Calculated properties

compound; case; functional; remark; result
gas-phase insertion pathway from SiHCl₃ + SiH₂ to SiH₃SiCl₃; -; transition-state theory with Eckart tunneling on ωB97M-V//ωB97X-D3(BJ); "this method missed its lab check on rates; part of the path wasn't followed, so the barrier may be higher; overstated, as the saddle lies below the reactants; may be far slower at low pressure"; "log₁₀ reaction probability per collision (100 °C, high-pressure limit) -1.9; log₁₀ reaction probability per collision (200 °C, high-pressure limit) -2.3; log₁₀ reaction probability per collision (300 °C, high-pressure limit) -2.6; log₁₀ reaction probability per collision (400 °C, high-pressure limit) -2.8"
pristine Ru(0001); "reaction C3H8ClSi* + H2 → SiMe3Cl + H* at a full inhibitor layer of chlorotrimethylsilane (bound by SiMe3Cl → SiC3H8Cl* + ½ H2; 1.9 per nm²), A = 1.57 nm², P = 10 Pa"; transition-state theory on r²SCAN+rVV10; "this method missed its lab check on layers' densities and losses; a barrierless path may exist; a higher saddle may lie on the way; some of the layer's molecules broke further as it was packed; the reference surface relaxed to a lower form; the surface rearranged as it relaxed"; log10 of the reaction probability per impingement at T = 250 °C -5.6
pristine Mo(110); "reaction MoCl5 → MoCl4* + Cl* at a full inhibitor layer of 1-hexene (bound by BuCHCH2 → C6H11* + ½ H2; 0.7 per nm²), A = 1.54 nm², P = 10 Pa"; transition-state theory on r²SCAN+rVV10; "not checked against measurements; an upper limit; with estimated vibrations"; log10 of the reaction probability per impingement at T = 400 °C 0.0
dried a-SiO₂ with strained, exposed Si sites and 1.4 free OH/nm²; "reaction Hf(NEtMe)4 → Hf(NEtMe)3* + NEtMe* (with further changes of bonds, opening one of the surface's Si-O bonds; Hf(NEtMe)4 = tetrakis(ethylmethylamido)hafnium), A = 1.45 nm², P = 10 Pa"; transition-state theory on rev-vdW-DF2//r²SCAN+rVV10; "this method missed its lab check on sticking probabilities; a higher saddle may lie on the way; an upper limit; no saddle was found; one patch of a glass that a learned potential made; the slab has a lower form"; log10 of the reaction probability per impingement at T = 250 °C 0.0
the gas-phase protolysis Ir(MeCp)(cod) + HCOOH → Ir(HCOO)(cod) + MeCpH; MeCpH: 1-methylcyclopentadiene, cod: 1,5-cyclooctadiene; transition-state theory with Eckart tunneling on ωB97M-V//ωB97X-D3(BJ); "this method missed its lab check on rates; part of the path wasn't followed, so the barrier may be higher"; "log₁₀ reaction probability per collision (100 °C, high-pressure limit) -21.9; log₁₀ reaction probability per collision (200 °C, high-pressure limit) -18.6; log₁₀ reaction probability per collision (300 °C, high-pressure limit) -16.4; log₁₀ reaction probability per collision (400 °C, high-pressure limit) -14.8"
gas-phase protolysis Ru(EtCp)(dmpd) + HCl → Ru(EtCp)Cl + Hdmpd; Hdmpd: 2,4-dimethyl-1,3-pentadiene, dmpd: 2,4-dimethylpentadienyl; transition-state theory with Eckart tunneling on ωB97M-V//ωB97X-D3(BJ); this method missed its lab check on rates; "log₁₀ reaction probability per collision (100 °C, high-pressure limit) -11.4; log₁₀ reaction probability per collision (200 °C, high-pressure limit) -9.8; log₁₀ reaction probability per collision (300 °C, high-pressure limit) -8.9; log₁₀ reaction probability per collision (400 °C, high-pressure limit) -8.2"
the gas-phase reaction Ru(chd)(CO)2 + Si(OH)(CH3)(OSiH3)2 → RuH(OSi(CH3)(OSiH3)2)(chd)(CO)2; "second reactant: a molecular model of a silanol beside a methyl; surface modeled: a low-k organosilicate; chd: 1,3-cyclohexadiene"; transition-state theory with Eckart tunneling on ωB97M-V//ωB97X-D3(BJ); "not checked against measurements; part of the path wasn't followed, so the barrier may be higher"; "log₁₀ reaction probability per collision (100 °C, high-pressure limit) -15.9; log₁₀ reaction probability per collision (200 °C, high-pressure limit) -14.4; log₁₀ reaction probability per collision (300 °C, high-pressure limit) -13.3; log₁₀ reaction probability per collision (400 °C, high-pressure limit) -12.5"
amorphous Ta₂O₅ with 4.7×10¹⁴ OH/cm²; "reaction O-H* + Ru(EtCp)2 → O-Ru(EtCp)* + EtCpH (Ru(EtCp)2 = bis(ethylcyclopentadienyl)ruthenium) at a full inhibitor layer of acetic acid (bound by AcOH + OH* → C2H3O2* + H2O; 3.9 per nm²), less one molecule per cell,, A = 1.27 nm², P = 10 Pa"; transition-state theory on HSE06-D3(BJ)//r²SCAN+rVV10; "not checked against measurements; no saddle was found; one patch of a glass that a learned potential made; the products lie above the transition state; the slab has a lower form; with estimated vibrations"; log10 of the reaction probability per impingement at T = 250 °C -11.9
the gas-phase protolysis SiH2Cl2 + N2H4 → SiHCl2NHNH2 + H2; -; transition-state theory with Eckart tunneling on ωB97M-V//ωB97X-D3(BJ); this method missed its lab check on rates; "log₁₀ reaction probability per collision (100 °C, high-pressure limit) -22.4; log₁₀ reaction probability per collision (200 °C, high-pressure limit) -18.9; log₁₀ reaction probability per collision (300 °C, high-pressure limit) -16.5; log₁₀ reaction probability per collision (400 °C, high-pressure limit) -14.8"
the gas-phase oxidative addition Ru(dmbd)(CO)2 + Si2H6 → Ru(SiH3)2(dmbd)(CO)2; dmbd: 2,3-dimethylbutadiene; transition-state theory with Eckart tunneling on ωB97M-V//ωB97X-D3(BJ); "this method missed its lab check on rates; overstated, as the saddle lies below the reactants; may be far slower at low pressure; another path may be far faster"; "log₁₀ reaction probability per collision (100 °C, high-pressure limit) -3.0; log₁₀ reaction probability per collision (200 °C, high-pressure limit) -3.7; log₁₀ reaction probability per collision (300 °C, high-pressure limit) -4.1; log₁₀ reaction probability per collision (400 °C, high-pressure limit) -4.3"
wurtzite CoO(0001) with 5.7 bridging OH per nm² (a model of cobalt's native oxide); reaction O-H* + MoO2Cl2 → O-MoO2Cl* + HCl, 1.40 nm² cell, gas at 10 Pa; transition-state theory on r²SCAN+rVV10; "this method missed its lab check on sticking probabilities; a lower path may exist; a structure isn't fully relaxed; other bonds change too"; log10 of the reaction probability per impingement at T = 250 °C 0.0
NH₂/NH-terminated amorphous Si₃N₄ (4.3 NH₂/nm², 4.3 NH/nm²); "reaction N-H* + Hf(NMe2)4 → N-Hf(NMe2)3* + HNMe2 (Hf(NMe2)4 = tetrakis(dimethylamido)hafnium) at a full inhibitor layer of 1,2,4-triazole (bound by triazole + NH2* → C2H2N3* + NH3; 3.4 per nm²), A = 1.16 nm², P = 10 Pa"; transition-state theory on r²SCAN+rVV10; "not checked against measurements; its edge-sharing tetrahedra may be unusually reactive; no saddle was found; one patch of a glass that a learned potential made; the products lie above the transition state; the slab has a lower form; with estimated vibrations"; log10 of the reaction probability per impingement at T = 250 °C -11.9